hcp Ru [P63/mmc], +1.5% uniaxial strain along [0001]
functional: N12
remark: without LO-TO splitting
top optical phonon: 237 cm⁻¹

ordered PbS$_{0.8}$Te$_{0.2}$ [P3m1]
functional: TM
remark: doubtful: it includes the strain energy of another functional's geometry
energy of formation: -0.3 eV per atom

Al$_{3}$Co$_{2}$Ni [C2/m], -3% biaxial strain in the (001) plane
functional: PET-OMat-S (machine-learned potential)
lowest optical phonon at the zone centre (negative if imaginary): 160.3 cm⁻¹

AlCo$_{2}$La$_{2}$ [Immm]
functional: HISS
density of states within about 0.2 eV of the Fermi level: 0.567 states/eV per atom